DFT results

compound, space group, case, measured, theory, result
LaRuSi3, I4mm, -, -, "PBEsol, at 300 K with vibrations", PBEsol volume at 300 K including vibrational effects 17.87 Å³/atom
Na2ZrTeO6, "P2_1/c, #14", -, -, r²SCAN, ΔEf -2.2 eV per atom
KLuSe2, "R-3m, #166", -, -, r²SCAN, mass density 5.54 g/cm3; energy above the convex hull of competing phases -166 meV/atom; cohesive energy 4.54 eV per atom
NiGeSe, "Pca2_1, #29", -, -, r²SCAN, mass density 7.16 g/cm3; energy above the convex hull of competing phases 22 meV/atom; cohesive energy 3.99 eV per atom; DOS at EF 0.05 per eV per atom
CaY2Al2, "Cmmm, #65", -, -, r²SCAN, mass density 3.24 g/cm3; energy above the convex hull of competing phases 71 meV/atom; cohesive energy 3.81 eV per atom; DOS at EF 0.67 per eV per atom
LiCoO2, P63mc, no spin, "LiCoO2 (layered rhombohedral, R-3m): density 5.05 g/cm³", r2SCAN+U, mass density 4.72 g/cm3
GdAg2In, Fm-3m, -, -, r²SCAN, ΔEf -0.4 eV per atom
CsZnInTe3, "Amm2, #38", -, -, r²SCAN, V/N 38 Å³/atom